Simulation summary

At the PET-OMat-S+D3(BJ) (machine-learned potential) level, InGaBP3 [P3m1, No. 156] (-2% axial strain in the [0001] direction) shows an average volume per atom of 18.6 Å3/atom.
According to HSE12s, Ti7AlN2 [Fm-3m] has a calculated band-gap energy of 0.00 eV.
At the HSE level, Ge2PtS2Te [P3m1, No. 156] shows an electronic DOS in a window of about ±0.2 eV centered on the Fermi energy of 0.521 states/eV per atom.
At the r²SCAN level, Mg3ZnO4 [Pmmm, No. 47] (-1% axial strain in the [010] direction) shows an average volume per atom of 9.3 Å3/atom.